| Formula | Space group | System | Theory | Remark | Result |
|---|---|---|---|---|---|
| ScBi2AlO6 | R3 | +1% biaxial strain in the (0001) plane | SevenNet-l3i5 (machine-learned potential) | - | atomic volume 12.8 Å³/atom |
| kesterite Cu2ZnSnSe4 | No. 82 | -1.5% strain applied along the [001] axis | GGA-PBE | - | energy relative to the unstrained structure 0.753 meV atom⁻¹; uniaxial tensile stress (negative in compression) -0.622 GPa |
| lead nickel vanadium oxide Pb2NiVO6 | No. 12 | - | PBE+U | - | ΔHf -1.65 eV per atom |
| SrCaMn2O5 | Pmmm | - | r2SCAN+rVV10 | - | average DOS within approximately ±0.2 eV of the Fermi level 0.111 states/eV per atom; near-EF spin polarization 46.47 %; maximum site-projected spin moment 3.325 μ_B |
| intermetallic FeCo2Ni | No. 10 | in the unit cell of FeCo2Pd | optB86b-vdW | - | average DOS within approximately ±0.2 eV of the Fermi level 1.006 states/eV per atom; average vF 2.718 10⁵ m/s; near-EF spin polarization -67.58 %; maximum site-projected spin moment 2.698 μ_B |
| ordered AlAs0.75Sb0.25 | No. 25 | - | HSE | - | calculated energy band gap 1.54 eV |
| Ti2InCN2 | Cm | +2% uniaxial strain along [100] | GGA-PBE | - | atomic volume 11.2 Å³/atom |
| CuNi3 | Pm-3m | at 2 GPa | r²SCAN | doubtful | average DOS within approximately ±0.2 eV of the Fermi level 0.884 states/eV per atom; near-EF spin polarization -64.37 % |
| Nb4MnC2S4 | No. 10 | +1% strain applied along the [100] axis | GGA-PBEsol | - | average DOS within approximately ±0.4 eV of the Fermi level 0.450 states/eV per atom; near-EF spin polarization -12.87 %; maximum site-projected spin moment 1.597 μ_B; energy relative to the unstrained structure 0.959 meV atom⁻¹; uniaxial tensile stress (negative in compression) 2.438 GPa |
| magnesium copper oxide Mg2Cu3O5 | No. 119 | - | MACE-MPA-0 (machine-learned potential) | - | bulk elastic modulus 116 GPa |
| C16 Zr2Ni | I4/mcm | -0.8% biaxial strain in the (001) plane | BLYP | - | average DOS within approximately ±0.2 eV of the Fermi level 1.121 states/eV per atom; energy relative to the unstrained structure 1.123 meV atom⁻¹; average in-plane stress (σxx + σyy)/2 (tensile > 0) -1.279 GPa |
| ordered Sn0.25Ge0.25Si0.5O2 | No. 5 | (001) biaxial strain, ε = +3% | GGA-PBE | - | longest O–neighbour distance in the first coordination sphere 1.758 angstrom; (001) out-of-plane strain -0.965 % |